Computed values

According to r2SCAN, monoclinic Ir1 S1 Si1 (space group P2$_{1}$/c, no. 14) (at 600 K) has an intragrain lattice thermal conductivity along a for a grain size of 100 nm of 6.0 W m-1 K-1, a κ$_{L}$ ∥ b (within one 100 nm grain) of 8.3 W m-1 K-1 and a lattice contribution to the thermal conductivity along c within one grain of size 100 nm of 7.0 W m-1 K-1.